Compound  Space group  Functional  Remark  Energy of mixing from LiMnZrS4 and AgMnZrS4 in the Imma structure [meV/atom]
LiAgMn2Zr2S8  Imm2  HSE06 hybrid DFT  not the ground state; doubtful: it includes the strain energy of another functional's geometry  -0.504